Simulation summary

According to rev-vdW-DF2//r2SCAN+rVV10, the reaction As (second layer) + Si (top layer) → As (top layer) + Si (second layer) (direct exchange between the top two layers; the two bonded atoms swap places directly, with no adatom or vacancy to help) on clean Si(001)-(2×1) under +3.0% biaxial strain (cell cross-section 2.51 nm² parallel to the surface) (remark: not checked against measurements; a bare dimer is flat rather than buckled in some state; a higher saddle may lie on the way; a structure isn't fully relaxed; its electronic state is in doubt; on this stretched face a flat dimer may be lower) has an activation energy barrier (E_a) of 1.14 eV and a reverse barrier from an intermediate of 1.83 eV.
At the r²SCAN level, one Ge interstitial in FSG (SiOF) with 7% F (charge state +1, averaged over the lowest-energy site in each cell) (remark: this method missed its lab check; the glass is a bond-switching model) shows a first-neighbour distance of the Ge atom of 2.16 Å.